DFT results

Within SevenNet-0 (machine-learned potential), a neutral nitrogen vacancy defect (VN) (site 1 of 2) in hexagonal Ta₂N in P3̄1m, #162 (27-atom cell, N-rich) is found to have a formation energy of 2.86 eV. A substitutional yttrium impurity at the lanthanum site (YLa) (11-fold site) in La₅Ni₅Cu₂ in C2/m, #12 (1 in 15) was studied in PBEsol, where its substitution energy E_sub equals -0.22 eV. Within r²SCAN, W₂Mo₉ (001) in C2/m, #12 (10.9 Å film) is found to have a surface formation energy of 3.51 J/m2. Within mBJ, P substituting for Si (site 8 of 13) in GeSi13 in Cm (3.85% P) is found to have a calculated maximum gap around the Fermi energy of 1.078 eV and a calculated HOMO-LUMO gap of 0.000 eV. Within PET-OMat-S (machine-learned potential), FeAsTe in P21/c is found to have an average volume per atom of 18.1 Å3/atom. BeZnTe₂ in I4̄2d, #122 was studied in PET-OMAD-S+D3(BJ) (machine-learned potential), where its minimum optical phonon frequency ω_min at the Γ point (imaginary modes negative) equals 66.80 1/cm. Co₃Sn₄ (101̄1) in R3̄m, #166 (10.3 Å film) was studied in r2SCAN+rVV10, where its surface formation energy equals 1.42 J/m2. Within HSE06, Pb2CdSnSe4 in R3m is found to have a calculated band gap of 0.67 eV.